First-principles data

Task: estimate the RPBE on rescaled rev-vdW-DF2 geometries result for Ni_Ti in TiSi2(111) (C54 phase, Si-terminated, site depth 1.8 Å) (shortest axis a, longest axis c) (remark: the same calculation in rev-vdW-DF2 missed its lab check on pure metals; the clean surface is partly reconstructed).
Answer: E_f(Ni_Ti) referenced to solid Ti and FM bulk Ni 1.57 eV and segregation energy E_seg with respect to the same type of site at a depth of 4.7 Å (negative if this site is favoured) -0.34 eV

Q: What does r2SCAN+rVV10 give for the reaction EtSH → SEt* + H* (by S-H scission, opening one of the surface's Si-O bonds; EtSH = ethanethiol) on methylated amorphous SiO2 with 2.8 Si-CH3/nm² and 1.4 OH/nm² (model of SiOCH) (slab cell with a surface area of 1.45 nm²) (remark: one patch of a glass that a learned potential made; the slab may have a lower form)?
A: The H–O separation at the saddle point for the bond that forms is 1.29 Å, the S–Si separation at the saddle point for the bond that forms is 2.30 Å, the dTS(S–H) of the bond cleaved in the reaction is 1.57 Å, the dTS(O–Si) of the bond cleaved in the reaction is 1.84 Å and the lower bound on ν_imag of the transition state is 1140 cm-1.

Q: What does detailed balance with unit sticking on optB88-vdW//rev-vdW-DF2 give for N2O_ads on cobalt (0001) (remark: the same calculation in rev-vdW-DF2 missed its lab check on binding energies; some starts fell apart, so it may be short-lived)?
A: The desorption rate constant at 200 °C, log10(k/s⁻¹) is 7.7, the desorption rate constant at 300 °C, log10(k/s⁻¹) is 9.2 and the desorption rate constant at 400 °C, log10(k/s⁻¹) is 10.2.

Q: What does PBEsol + Boltzmann transport give for bcc-W(100) + 1 Ru adatom/cell (surface cell area 161 Å²) (remark: the same calculation in r2SCAN missed its lab check; the bare face reconstructs in this cell)?
A: The diffuse scattering fraction 1 - p (0 for specular scattering) is 0.674, the Δρ·d per surface, thick-film limit is 11.66 μΩ cm nm, the per-defect diffuse scattering cross section is 31.4 Å² and the defect-induced increase in the resistivity-thickness product, scaled to a defect density of 1 nm⁻² is 5.43 μΩ cm nm.

Task: estimate the ωB97M-V//ωB97X-D3(BJ) result for dissociative electron attachment to gas-phase AsOCl2 yielding Cl⁻ and AsOCl (remark: not checked against measurements).
Answer: thermochemical threshold at 0 K -2.33 eV

Task: estimate the r2SCAN meta-GGA result for the (312) twin boundary in C11b MoSi2 (remark: not checked against measurements).
Answer: ideal work of separation 2.74 J/m2

Q: What does HISS give for boron in an interstitial position in monoclinic hafnium dioxide [P21/c, no. 14] (N↑ − N↓ equivalent to 1 μB at q = -2 and 0 μB at q = -3, higher-lying local minimum at q = -2) (remark: one charge is never the lowest (negative U); such barriers missed their lab check, and real ones can be far lower)?
A: The classical barrier for electron capture at charge state -2 (configuration-coordinate diagram) is 0.04 eV and the Marcus activation energy for electron capture by the defect in charge state -2 is 0.04 eV.

Q: What does optB88-vdW//rev-vdW-DF2 give for the reaction RuCl* → Ru* + Cl* on Al-terminated RuAl(100) (remark: this method puts whole depositions too far uphill)?
A: The reaction energy with each species adsorbed separately is 0.00 eV.

Task: estimate the HSE06 hybrid DFT result for an iridium substitutional on tin in rutile stannic oxide.
Answer: zero-phonon line for hole capture in charge state 0 1.76 eV, Franck–Condon shift for hole capture at charge 0 0.65 eV, average phonon energy ⟨ħω⟩ for hole trapping at a defect of charge 0 80 meV, lower bound on the Huang–Rhys factor S for hole capture in charge state 0 8.1, classical hole capture barrier (q = 0) 0.48 eV and emission peak energy for radiative hole capture in charge state 0 1.11 eV

Task: estimate the rev-vdW-DF2 result for the bond-breaking step MoOCl4* → MoOCl3* + chlorine adatom on molybdenum (110) with a preadsorbed C2H5 density of 3.6 nm⁻² (lateral cell area: 1.12 nm²) (remark: this method missed its lab check on clean surfaces' barriers; the layer rearranges into a higher form than its reference, and a lower one may exist; the clean surface's value is doubtful).
Answer: ΔEa,app (covered − clean), with gas-phase reference states 0.59 eV

Task: estimate the r2SCAN with semicore states result for an O atom (bonded to 1 In, 2 Ga and 1 Zn at 1.84 to 2.41 Å) in a-InGaZnO4 at a low density of 5.53 g/cm³ (no defects, quench #1) (remark: such values missed their lab check; a learned potential made the glass).
Answer: C_Q(¹⁷O) -3.49 MHz

Q: What does r2SCAN+rVV10 give for a C atom (bonded to H, C and N; the higher in binding energy of 2 such) of gaseous imidazole (isolated molecule)?
A: The bond length d(C-H) is 1.08 Å, the r(C-C) is 1.37 Å and the bond length d(C-N) is 1.37 Å.